Relaxed structures from a DFT study of interstitial N near the interface of SiO2 on Si3N4

They can include metastable forms and reference structures, such as a clean host or a free molecule. Learned potentials proposed many of the starting structures, and made any amorphous part.

A periodic cell (H11N82O75Si97, charge -1), relaxed in r2SCAN:
265
Lattice="11.3 0 0 0 11.3 0 0.0291 0.0511 25.4063" pbc="T T T"
O 6.292 10.157 0.128
Si 6.858 8.636 0.231
O 8.999 5.904 0.349
N 1.783 6.483 0.334
Si 3.204 9.742 0.304
O 10.481 10.601 0.33
N 10.705 7.876 0.414
Si 9.622 2.263 0.696
O 4.99 5.931 0.77
N 4.175 8.374 0.804
O 11.076 2.962 0.924
N 1.661 9.282 0.867
Si 1.142 2.026 1.057
Si 6.12 4.806 1.071
N 3.768 11.16 1.076
N 8.293 3.113 1.288
Si 3.469 3.841 1.317
Si 5.5 10.928 1.276
Si 10.002 6.622 1.401
N 6.262 1.054 1.608
O 2.551 2.546 1.656
N 5.08 3.523 1.707
N 9.255 0.885 1.842
N 6.618 7.976 1.812
Si 10.61 11.139 1.896
N 11.198 5.515 1.989
Si 1.518 6.145 1.961
Si 7.765 1.613 2.081
N 0.661 0.898 2.219
N 2.709 4.975 2.325
N 7.104 5.293 2.413
Si 5.021 8.427 2.369
Si 1.298 9.206 2.576
Si 5.508 2.171 2.719
Si 8.033 3.909 2.808
N 5.197 10.067 2.788
Si 7.383 6.935 2.941
N 9.139 7.117 2.877
N 10.974 9.779 2.857
Si 3.746 11.034 2.882
H 10.261 9.064 2.96
N 1.469 7.554 3.068
N 7.062 2.566 3.408
Si 10.976 4.622 3.45
H 3.588 6.923 3.463
N 2.372 10.202 3.5
N 4.299 1.281 3.618
N 0.879 3.437 3.729
N 9.493 3.845 3.73
N 4.393 7.492 3.673
Si 0.706 1.706 3.847
Si 2.38 4.259 3.847
H 9.706 1.786 4.149
N 10.493 1.27 4.506
Si 9.647 6.725 4.519
N 11.154 6.006 4.626
N 6.805 7.376 4.56
N 2.413 5.685 4.727
Si 1.334 6.933 4.731
N 1.965 1.149 4.897
N 3.431 3.538 4.979
Si 3.525 1.876 5.105
N 8.432 5.552 5.093
Si 1.901 10.72 5.116
H 7.408 2.475 5.216
Si 5.225 7.204 5.152
Si 9.038 4.026 5.463
N 0.372 10.385 5.737
Si 10.354 0.282 5.849
N 9.236 7.794 5.796
Si 7.774 6.846 5.901
N 8.068 2.722 5.96
Si 3.301 4.997 5.963
N 4.869 5.657 6.009
N 1.839 7.71 6.215
N 3.114 10.138 6.19
H 5.589 10.728 6.24
N 8.932 10.704 6.253
H 10.841 5.03 6.402
N 5.049 8.267 6.545
N 4.204 1.548 6.656
N 10.171 4.319 6.67
Si 3.342 8.535 6.804
Si 9.277 9.091 6.855
Si 4.341 11.13 6.895
N 10.793 0.805 7.388
N 2.275 5.178 7.365
Si 5.794 5.268 7.431
N 7.001 6.557 7.38
Si 0.43 10.58 7.493
Si 7.487 2.489 7.557
N 6.077 3.544 7.662
N 7.664 9.174 7.694
Si 7.993 10.898 7.721
Si 1.798 6.8 7.751
Si 6.316 8.14 7.829
N 6.819 0.871 7.897
N 10.673 9.235 7.905
Si 4.68 2.542 8.082
N 1.762 0.213 8.177
N 0.614 3.139 8.26
Si 10.279 3.766 8.254
N 3.149 7.689 8.326
Si 0.638 1.463 8.448
N 8.953 2.683 8.496
Si 1.968 4.066 8.627
N 4.322 10.779 8.584
N 4.898 5.558 8.838
N 3.292 3.114 8.879
N 0.529 6.906 8.918
Si 5.681 0.347 9.188
N 8.879 11.133 9.176
Si 0.091 8.566 9.299
Si 4.279 7.026 9.442
N 5.625 8.132 9.454
Si 2.735 10.766 9.524
Si 9.454 1.419 9.56
N 10.215 4.82 9.613
H 5.25 4.985 9.596
N 1.427 9.582 9.609
N 5.082 1.816 9.687
N 11.113 1.262 9.975
H 9.442 4.637 10.237
N 1.72 4.834 10.165
Si 0.235 5.725 10.213
N 6.47 10.648 10.302
Si 3.552 2.274 10.408
N 2.392 1.038 10.69
Si 8.061 11.169 10.662
Si 5.864 9.145 10.793
N 10.911 8.623 10.913
N 3.238 9.589 10.914
N 8.467 1.553 10.964
N 3.892 6.47 11.04
H 8.776 7.01 11.159
Si 2.937 4.999 11.347
Si 1.481 9.207 11.322
Si 0.694 0.82 11.353
N 3.713 3.476 11.702
Si 10.003 7.525 11.798
N 4.359 9.244 11.849
N 11.167 6.191 11.874
O 6.888 8.727 12.006
N 0.904 10.612 12.219
N 8.66 10.724 12.23
Si 3.745 7.571 12.34
Si 9.094 1.139 12.478
N 2.053 7.945 12.46
N 10.775 1.567 12.594
O 2.261 5.377 12.795
O 5.629 4.764 12.945
Si 1.151 6.563 12.952
Si 7.384 9.947 13.011
N 6.047 11.094 13.059
Si 4.543 3.555 13.245
N 9.652 8.17 13.359
Si 4.563 10.318 13.381
H 10.207 9.011 13.494
O 3.184 11.119 13.548
O 5.439 2.281 13.633
O 8.061 1.617 13.676
N 4.717 7.104 13.745
Si 1.601 10.699 13.751
Si 6.051 5.984 13.918
O 7.499 6.763 13.935
Si 6.523 1.167 13.975
Si 0.107 1.867 14.115
O 1.224 3.032 14.149
O 0.828 6.806 14.545
Si 8.45 7.975 14.54
O 0.853 0.518 14.626
O 3.613 3.752 14.618
O 1.446 9.397 14.68
N 7.562 9.457 14.66
N 4.837 9.583 14.932
O 10.285 2.237 15.209
Si 4.519 7.943 15.247
O 6.195 5.186 15.337
Si 2.251 3.27 15.385
Si 1.507 7.987 15.439
O 6.407 0.55 15.495
Si 6.3 10.209 15.647
O 3.045 7.625 15.798
O 9.117 7.809 16.008
O 2.435 1.849 16.213
O 5.622 7.427 16.349
O 1.504 4.326 16.432
Si 6.325 5.997 16.723
Si 10.251 2 16.796
O 10.48 5.774 16.823
O 0.826 8.196 16.89
O 8.754 1.547 17.143
Si 9.303 6.795 17.247
Si 1.695 0.881 17.338
O 0.086 0.958 17.259
O 6.182 9.967 17.259
Si 0.204 4.655 17.39
O 7.817 6.122 17.353
O 1.971 10.558 17.462
O 10.576 3.356 17.588
O 5.465 5.152 17.761
Si 1.221 9.237 18.08
O 4.688 2.796 18.361
Si 7.982 1.798 18.529
O 7.284 3.263 18.57
Si 5.844 10.78 18.623
O 6.837 0.72 18.72
O 2.263 1.566 18.703
Si 5.805 3.916 18.728
O 9.685 7.488 18.681
O 11.098 9.695 18.721
O 4.383 0.163 18.752
O 0.613 5.119 18.874
Si 3.825 1.646 19.111
O 2.101 8.403 19.191
Si 9.992 8.841 19.542
O 9.063 1.503 19.688
O 8.57 9.574 19.764
O 6.04 9.848 19.942
O 5.74 4.606 20.183
O 3.835 6.555 20.199
Si 0.739 4.977 20.477
Si 2.507 7.47 20.472
O 3.916 2.111 20.657
O 1.837 3.81 20.705
O 1.314 6.442 20.925
Si 7.384 9.843 20.853
Si 4.836 5.607 21.078
O 10.617 8.751 21.051
Si 8.981 0.997 21.223
O 10.651 4.549 21.263
Si 3.126 3.241 21.499
O 7.683 11.327 21.487
O 10.258 0.075 21.584
O 2.887 8.452 21.716
O 8.957 2.414 22.012
O 3.983 4.541 21.962
O 5.79 6.537 21.968
O 7.279 8.71 22.005
Si 10.849 9.971 22.128
Si 10.04 3.556 22.439
O 1.13 10.272 22.352
O 2.65 2.458 22.805
Si 6.805 7.405 22.871
O 11.28 2.679 22.971
Si 2.19 9.207 22.956
O 8.086 6.488 23.267
O 10.133 9.491 23.49
Si 1.394 2.936 23.674
O 9.327 4.332 23.673
O 1.434 4.62 23.733
O 1.264 8.154 23.779
O 3.66 6.553 23.989
O 3.218 9.832 24.053
Si 8.326 5.363 24.426
N 6.096 7.797 24.378
Si 2.521 5.512 24.57
H 9.524 1.822 24.732
O 1.482 1.877 24.898
O 6.911 4.767 25
Si 4.688 7.176 25.122
Si 9.95 9.283 25.081
O 3.338 4.245 25.171
O 8.427 8.891 25.315
Si 1.062 8.003 25.375

A periodic cell (H11N82O75Si97, charge -1), relaxed in r2SCAN:
265
Lattice="11.3 0 0 0 11.3 0 0.0291 0.0511 25.4063" pbc="T T T"
O 6.32 10.145 0.136
Si 6.882 8.621 0.235
O 9.02 5.9 0.346
N 1.816 6.475 0.343
Si 3.224 9.735 0.312
O 10.514 10.58 0.331
N 10.732 7.861 0.419
Si 9.649 2.242 0.695
O 5.011 5.925 0.781
N 4.203 8.367 0.807
O 11.099 2.942 0.941
N 1.689 9.267 0.884
Si 1.167 2.007 1.054
Si 6.143 4.8 1.076
N 3.795 11.146 1.095
N 8.316 3.09 1.28
Si 3.495 3.822 1.313
Si 5.527 10.909 1.286
Si 10.031 6.605 1.4
N 6.284 1.037 1.617
O 2.582 2.522 1.644
N 5.107 3.51 1.714
N 9.282 0.862 1.843
N 6.651 7.957 1.818
Si 10.641 11.115 1.897
N 11.229 5.493 1.984
Si 1.549 6.124 1.964
Si 7.791 1.593 2.08
N 0.696 0.873 2.219
N 2.736 4.948 2.333
N 7.138 5.278 2.417
Si 5.053 8.405 2.371
Si 1.331 9.181 2.588
Si 5.534 2.157 2.727
Si 8.064 3.888 2.798
N 5.23 10.044 2.798
Si 7.426 6.919 2.944
N 9.182 7.097 2.889
N 11.007 9.759 2.865
Si 3.782 11.013 2.897
H 10.293 9.044 2.972
N 1.506 7.529 3.077
N 7.092 2.551 3.408
Si 11.012 4.59 3.439
H 3.658 6.859 3.458
N 2.414 10.167 3.517
N 4.333 1.259 3.64
N 0.915 3.404 3.732
N 9.527 3.815 3.717
N 4.441 7.457 3.675
Si 0.74 1.673 3.851
Si 2.418 4.224 3.857
H 9.735 1.738 4.132
N 10.523 1.236 4.506
Si 9.706 6.701 4.531
N 11.205 5.968 4.623
N 6.864 7.346 4.572
N 2.461 5.652 4.735
Si 1.381 6.898 4.733
N 1.994 1.112 4.912
N 3.457 3.499 5.005
Si 3.554 1.837 5.136
N 8.501 5.525 5.108
Si 1.938 10.683 5.122
H 7.428 2.457 5.207
Si 5.278 7.166 5.151
Si 9.082 3.981 5.45
N 0.405 10.351 5.735
N 9.315 7.763 5.837
Si 10.391 0.264 5.861
Si 7.839 6.815 5.911
N 8.09 2.692 5.954
Si 3.335 4.964 5.979
N 4.908 5.62 6.01
N 1.88 7.674 6.218
N 3.119 10.112 6.244
N 8.995 10.667 6.309
H 10.941 4.911 6.358
H 5.571 10.673 6.405
N 5.1 8.234 6.535
N 10.252 4.22 6.631
N 4.191 1.507 6.715
Si 3.391 8.494 6.802
Si 9.372 9.059 6.914
Si 4.307 11.098 7.011
N 10.884 0.794 7.376
N 2.292 5.147 7.381
Si 5.841 5.217 7.422
N 7.053 6.503 7.372
Si 7.509 2.44 7.55
Si 0.495 10.582 7.473
N 6.104 3.492 7.662
N 7.747 9.118 7.732
Si 1.837 6.774 7.761
Si 6.382 8.088 7.812
Si 8.03 10.857 7.766
N 6.843 0.832 7.932
N 10.815 9.238 7.982
Si 4.705 2.511 8.124
Si 10.325 3.71 8.231
N 0.655 3.082 8.289
N 3.199 7.658 8.322
N 1.741 0.095 8.361
Si 0.655 1.411 8.53
N 8.978 2.653 8.48
Si 1.988 4.032 8.646
N 4.298 10.758 8.708
N 4.939 5.496 8.825
N 3.325 3.104 8.915
N 0.598 6.915 8.968
N 8.937 11.12 9.2
Si 5.698 0.318 9.255
Si 4.332 6.964 9.419
N 5.693 8.052 9.409
Si 0.263 8.572 9.366
Si 9.436 1.43 9.599
N 10.248 4.789 9.57
H 5.252 4.903 9.584
N 5.098 1.798 9.74
Si 2.779 10.81 9.762
N 1.709 9.429 9.923
N 11.087 1.27 10.031
H 9.352 4.831 10.033
N 1.698 4.784 10.181
Si 0.243 5.699 10.213
N 6.542 10.575 10.266
Si 3.565 2.289 10.457
Si 5.962 9.057 10.749
Si 8.097 11.137 10.681
N 2.342 1.108 10.755
N 10.905 8.687 10.949
N 8.428 1.546 10.97
N 3.852 6.441 10.996
H 8.805 7.03 11.06
Si 0.648 0.912 11.44
Si 2.915 4.993 11.352
Si 1.2 9.245 11.534
N 3.65 10.336 11.47
N 3.69 3.489 11.73
N 4.493 9.074 11.707
N 11.166 6.234 11.848
Si 9.974 7.538 11.798
O 7.019 8.693 11.945
Si 3.747 7.585 12.268
N 0.882 10.714 12.345
N 8.653 10.741 12.273
Si 9.039 1.165 12.504
N 2.058 8.014 12.455
N 10.716 1.644 12.634
O 2.238 5.416 12.787
O 5.628 4.744 12.934
Si 1.148 6.609 12.944
Si 7.317 9.957 12.985
N 6.003 11.117 12.97
Si 4.358 10.508 13.09
Si 4.516 3.572 13.27
N 9.607 8.169 13.349
H 10.136 9.025 13.496
O 5.375 2.278 13.624
O 8.003 1.648 13.685
N 4.677 7.071 13.675
O 3.122 0.076 13.809
Si 6.46 1.158 13.932
Si 6.014 5.98 13.9
O 7.471 6.745 13.917
Si 1.589 10.837 13.899
O 1.214 3.048 14.141
Si 0.034 1.948 14.167
O 0.784 6.874 14.516
Si 8.377 7.989 14.52
O 3.583 3.792 14.636
N 7.46 9.447 14.625
O 0.684 0.572 14.734
O 1.411 9.457 14.702
N 4.714 9.611 14.722
Si 4.466 7.991 15.123
O 10.248 2.409 15.256
O 6.139 5.195 15.328
O 6.319 0.544 15.442
Si 2.218 3.305 15.397
Si 1.487 8.032 15.433
Si 6.124 10.209 15.536
O 3.017 7.628 15.735
O 9.076 7.844 15.979
O 2.379 1.895 16.241
O 5.573 7.474 16.247
O 1.446 4.365 16.424
Si 6.257 6.053 16.686
Si 10.205 2.091 16.833
O 10.428 5.809 16.816
O 0.823 8.216 16.895
O 8.707 1.619 17.125
Si 9.244 6.833 17.222
O 5.982 9.976 17.164
O 0.024 1.029 17.297
O 7.751 6.176 17.323
Si 1.631 0.932 17.362
Si 0.163 4.711 17.402
O 1.911 10.608 17.469
O 10.538 3.42 17.668
O 5.41 5.218 17.75
Si 1.19 9.27 18.082
O 4.612 2.849 18.329
Si 7.907 1.811 18.501
O 6.794 0.694 18.622
O 7.203 3.272 18.558
Si 5.763 10.783 18.551
O 2.208 1.605 18.73
Si 5.738 3.961 18.697
O 9.632 7.516 18.661
O 11.059 9.715 18.713
O 4.328 0.204 18.753
O 0.603 5.201 18.872
Si 3.779 1.689 19.101
O 2.071 8.448 19.203
Si 9.95 8.861 19.527
O 8.98 1.511 19.671
O 8.535 9.602 19.748
O 6 9.852 19.874
O 5.688 4.633 20.163
O 3.813 6.597 20.208
Si 0.724 5.019 20.473
Si 2.485 7.51 20.478
O 3.908 2.156 20.644
O 1.822 3.85 20.694
Si 7.327 9.861 20.811
O 1.298 6.479 20.945
O 10.578 8.761 21.037
Si 4.809 5.635 21.075
Si 8.928 1.002 21.203
O 10.641 4.566 21.256
O 7.619 0.043 21.461
Si 3.108 3.275 21.489
O 10.2 0.073 21.579
O 2.876 8.491 21.722
O 8.946 2.421 21.996
O 3.957 4.574 21.969
O 5.785 6.538 21.969
O 7.237 8.726 21.973
Si 10.813 9.975 22.119
Si 10.031 3.561 22.422
O 1.093 10.281 22.361
O 2.636 2.471 22.786
Si 6.804 7.417 22.856
O 11.27 2.689 22.966
Si 2.173 9.234 22.964
O 8.092 6.505 23.26
O 10.12 9.478 23.489
Si 1.387 2.937 23.668
O 9.324 4.337 23.661
O 1.438 4.618 23.754
O 1.274 8.161 23.792
O 3.679 6.548 23.993
O 3.209 9.852 24.063
Si 8.336 5.375 24.417
N 6.113 7.794 24.379
Si 2.544 5.502 24.572
H 9.563 1.803 24.73
O 1.486 1.87 24.888
O 6.928 4.771 25.004
Si 4.709 7.168 25.124
Si 9.971 9.265 25.082
O 3.367 4.237 25.17
O 8.453 8.874 25.338
Si 1.089 7.993 25.386

A periodic cell (H11N82O75Si97, charge -1), relaxed in r2SCAN:
265
Lattice="11.3 0 0 0 11.3 0 0.0291 0.0511 25.4063" pbc="T T T"
O 6.31 10.139 0.123
Si 6.877 8.618 0.235
N 1.804 6.47 0.33
Si 3.221 9.728 0.298
O 10.504 10.584 0.322
O 9.006 5.904 0.362
N 10.726 7.86 0.418
Si 9.644 2.251 0.683
O 4.999 5.924 0.779
N 4.194 8.363 0.803
O 11.097 2.949 0.921
N 1.68 9.266 0.864
Si 1.161 2.011 1.048
Si 6.133 4.803 1.077
N 3.785 11.146 1.068
N 8.315 3.101 1.274
Si 3.487 3.827 1.306
Si 5.518 10.914 1.266
Si 10.02 6.614 1.409
N 6.278 1.043 1.589
O 2.571 2.531 1.644
N 5.098 3.514 1.703
N 9.273 0.87 1.825
N 6.639 7.962 1.82
Si 10.629 11.123 1.887
N 11.218 5.503 1.986
Si 1.539 6.13 1.955
Si 7.783 1.599 2.06
N 0.682 0.881 2.208
N 2.727 4.958 2.317
N 7.12 5.284 2.421
Si 5.041 8.415 2.368
Si 1.318 9.187 2.57
Si 5.526 2.157 2.704
Si 8.052 3.895 2.792
N 5.217 10.057 2.781
N 9.165 7.105 2.896
N 10.994 9.765 2.852
Si 3.764 11.021 2.87
Si 7.409 6.926 2.953
H 10.281 9.052 2.964
N 1.491 7.537 3.066
N 7.082 2.55 3.389
Si 10.997 4.609 3.443
H 3.637 6.89 3.473
N 2.395 10.182 3.496
N 4.315 1.265 3.601
N 0.896 3.418 3.72
N 9.507 3.843 3.719
N 4.421 7.488 3.682
Si 0.721 1.688 3.834
Si 2.402 4.235 3.836
H 9.729 1.814 4.124
N 10.494 1.264 4.476
Si 9.677 6.71 4.541
N 11.18 5.982 4.627
N 6.845 7.373 4.578
N 2.433 5.657 4.719
Si 1.36 6.907 4.724
N 1.981 1.132 4.883
N 3.461 3.516 4.965
Si 3.544 1.854 5.089
N 8.461 5.543 5.119
Si 1.915 10.705 5.102
H 7.457 2.435 5.156
Si 5.258 7.21 5.161
Si 9.059 4.004 5.45
N 0.373 10.407 5.715
Si 10.341 0.317 5.844
N 9.295 7.768 5.85
N 8.104 2.676 5.916
Si 7.808 6.84 5.929
Si 3.32 4.969 5.956
N 4.867 5.675 6.013
H 5.601 10.693 6.114
N 1.868 7.672 6.212
N 3.094 10.119 6.22
N 8.974 10.669 6.285
H 10.907 4.936 6.387
N 5.086 8.281 6.548
N 4.213 1.502 6.633
N 10.209 4.251 6.648
Si 3.37 8.502 6.8
Si 4.395 11.089 6.839
Si 9.345 9.073 6.909
N 10.805 0.841 7.375
N 2.285 5.109 7.363
Si 5.805 5.251 7.414
N 7.014 6.541 7.393
Si 0.416 10.646 7.437
Si 7.458 2.463 7.488
N 6.066 3.532 7.541
Si 1.847 6.739 7.736
N 7.719 9.138 7.728
Si 7.996 10.875 7.727
N 6.807 0.828 7.812
Si 6.345 8.127 7.859
Si 4.693 2.531 8.048
N 10.8 9.271 7.965
N 1.658 0.177 8.299
N 0.58 3.113 8.328
Si 10.259 3.743 8.252
N 3.2 7.625 8.304
N 8.877 2.716 8.485
N 4.357 10.725 8.535
Si 0.54 1.454 8.605
Si 1.971 3.995 8.645
N 4.929 5.498 8.848
N 3.276 3.009 8.858
N 0.591 6.902 8.92
Si 5.691 0.365 9.17
N 8.807 11.168 9.204
Si 0.29 8.559 9.296
Si 4.322 6.97 9.447
Si 2.783 10.792 9.389
N 5.633 8.111 9.472
Si 9.269 1.488 9.611
N 5.206 1.89 9.606
N 10.225 4.816 9.592
H 5.272 4.903 9.595
N 1.782 9.427 9.856
N 10.89 1.278 10.038
H 9.334 4.931 10.052
N 1.735 4.811 10.159
Si 0.261 5.697 10.194
N 6.418 10.64 10.302
Si 3.609 2.211 10.415
N 3.116 0.563 10.719
Si 7.988 11.169 10.695
Si 5.842 9.129 10.845
N 1.946 1.564 10.872
N 10.926 8.684 10.872
N 8.29 1.585 11.004
N 3.869 6.481 11.037
H 8.806 7.066 11.023
Si 2.954 4.983 11.345
Si 0.45 0.979 11.465
Si 1.187 9.245 11.453
N 3.788 3.495 11.677
Si 9.99 7.55 11.749
N 11.169 6.245 11.82
O 7.017 8.742 11.941
N 4.451 9.156 11.921
N 0.882 10.718 12.243
Si 3.751 7.624 12.318
N 8.643 10.773 12.259
N 2.03 8.028 12.431
Si 8.944 1.2 12.522
N 10.606 1.648 12.675
O 2.237 5.41 12.765
Si 1.15 6.606 12.92
O 5.671 4.721 12.975
Si 7.382 9.944 13.017
N 6.03 11.065 13.064
Si 4.536 3.552 13.245
N 9.622 8.176 13.307
Si 4.544 10.246 13.311
H 10.177 9.008 13.489
O 3.185 11.087 13.591
O 7.953 1.65 13.743
O 5.336 2.233 13.678
N 4.652 7.032 13.764
Si 1.6 10.768 13.784
Si 6.024 5.966 13.933
O 7.472 6.755 13.907
Si 6.431 1.134 14.011
Si 0.037 1.941 14.157
O 1.157 3.101 14.168
O 0.796 6.854 14.503
Si 8.426 7.955 14.511
O 0.821 0.595 14.618
O 3.572 3.788 14.6
O 1.349 9.446 14.674
N 7.549 9.437 14.662
N 4.818 9.537 14.902
Si 4.476 7.914 15.237
O 10.247 2.304 15.276
Si 2.223 3.303 15.383
O 6.208 5.187 15.359
Si 1.458 8.03 15.424
O 6.338 0.508 15.523
Si 6.251 10.164 15.642
O 2.987 7.661 15.787
O 9.134 7.768 15.957
O 2.41 1.874 16.206
O 5.558 7.408 16.368
O 1.491 4.345 16.457
Si 6.302 6.003 16.741
O 10.448 5.747 16.839
Si 10.243 2.014 16.853
O 0.782 8.217 16.882
O 8.75 1.542 17.178
Si 9.289 6.799 17.236
Si 1.689 0.89 17.33
O 0.08 0.954 17.265
O 6.15 9.927 17.262
Si 0.195 4.659 17.422
O 7.79 6.164 17.374
O 1.967 10.563 17.447
O 10.596 3.346 17.674
O 5.458 5.14 17.778
Si 1.211 9.246 18.072
O 4.691 2.778 18.357
Si 7.964 1.778 18.555
O 7.276 3.247 18.599
Si 5.83 10.752 18.622
O 6.826 0.691 18.721
O 2.263 1.563 18.698
Si 5.797 3.902 18.738
O 9.682 7.517 18.656
O 11.101 9.719 18.731
O 4.373 0.144 18.763
O 0.609 5.162 18.893
Si 3.824 1.633 19.11
O 2.089 8.396 19.178
Si 9.989 8.855 19.536
O 9.045 1.487 19.715
O 8.569 9.586 19.771
O 6.034 9.831 19.949
O 5.727 4.591 20.195
O 3.837 6.559 20.199
Si 0.738 4.988 20.492
Si 2.507 7.474 20.466
O 3.913 2.111 20.652
O 1.829 3.81 20.702
O 1.324 6.446 20.95
Si 7.378 9.838 20.859
O 10.616 8.748 21.045
Si 4.83 5.604 21.081
Si 8.969 0.987 21.249
O 10.651 4.552 21.278
Si 3.121 3.24 21.492
O 7.67 11.318 21.509
O 10.246 0.067 21.611
O 2.893 8.464 21.703
O 8.954 2.41 22.032
O 3.969 4.545 21.965
O 5.794 6.525 21.971
O 7.286 8.697 22.008
Si 10.847 9.959 22.131
Si 10.043 3.551 22.448
O 1.127 10.266 22.36
O 2.653 2.449 22.796
Si 6.816 7.391 22.87
O 11.284 2.67 22.971
Si 2.196 9.204 22.951
O 8.099 6.475 23.267
O 10.138 9.46 23.49
Si 1.401 2.924 23.669
O 9.344 4.325 23.693
O 1.443 4.608 23.736
O 1.28 8.142 23.775
O 3.677 6.544 23.986
O 3.23 9.821 24.049
Si 8.339 5.359 24.435
N 6.115 7.779 24.383
Si 2.539 5.499 24.562
H 9.551 1.808 24.72
O 1.495 1.86 24.889
O 6.922 4.766 25.007
Si 4.703 7.165 25.122
Si 9.967 9.264 25.082
O 3.361 4.233 25.16
O 8.447 8.875 25.333
Si 1.081 7.988 25.371
